Calculated properties

Calculations on Sn2HgBi2 (P4/mbm) with r2SCAN meta-GGA yield a mean atomic volume of 30.7 Å^3/atom. With r²SCAN+D3(BJ), we obtain for a neutral F$_{i}$ center in tetragonal Na$_5$HCl$_4$ (I4/mmm) (30-atom cell, from the pure elements) a ΔE$_f$ of -0.42 eV. Calculations on Ga2PAs (Pca21) with DFT (PBEsol) (remark: doubtful: the gap is so narrow that the bands may be crossed or inverted) yield a theoretical E$_g$ (direct) of 0.165 eV. In experiments on GaP0.5As0.5 (alloy, F-43m), the smallest direct gap is 2.04 eV (polycrystal, 1e+17 carriers per cm³, 300 K, electroreflectance). With r2SCAN meta-GGA, we obtain for the (001) surface of NbVB (I4/mmm) (6.5 Å film) a γ$_{surf}$ of 3.02 J m-2. With DD-PBE0, we obtain for a Li$_{Ni}$ center in gamma-Ni$_2$SiO$_4$ (1 in 8) a theoretical widest gap in the density of states around E$_F$ of 2.165 eV, a theoretical E$_{gap}$ (HOMO-LUMO) of 0.000 eV, a cell spin magnetic moment of 13 Bohr magnetons and a maximum site-projected spin moment of 1.653 Bohr magnetons. Calculations on monoclinic WInO$_4$ (P2$_1$/c) with DFT (PBEsol) yield a density of states N(E) averaged over approximately E$_F$ ± 0.4 eV of 0.393 states/eV per atom. Calculations on a Co$_{Pt}$ center in rhombohedral Pt$_3$NiSe$_8$ (R$\bar{3}$m) (1 in 12) with r²SCAN+rVV10 yield a density of states N(E) averaged over approximately E$_F$ ± 0.4 eV of 0.226 states/eV per atom. Calculations on a Sb$_{Si}$ center in rhombohedral V$_3$Mo$_3$Si$_2$ (R32) (1 in 8) with BEEF-vdW yield a density of states N(E) averaged over approximately E$_F$ ± 0.4 eV of 0.535 states/eV per atom. With DFT (PBEsol), we obtain for tetragonal Nb$_2$Au$_3$ (I4/mmm) a mean atomic volume of 17.0 Å^3/atom. Calculations on the (100) surface of Y2GaSi2 (Immm) (6.0 Å film) with r2SCAN meta-GGA yield a density of states N(E) averaged over approximately E$_F$ ± 0.2 eV of 0.675 states/eV per atom. With DFT (PBEsol), we obtain for a neutral V$_{Sn}$ center in cubic CaZnSn (F$\bar{4}$3m) (24-atom cell) a density of states N(E) averaged over approximately E$_F$ ± 0.4 eV of 0.222 states/eV per atom. Calculations on rhombohedral CsZnCdBO$_3$Cl$_2$ (R3) with DFT (PBEsol) yield a mean atomic volume of 24.4 Å^3/atom.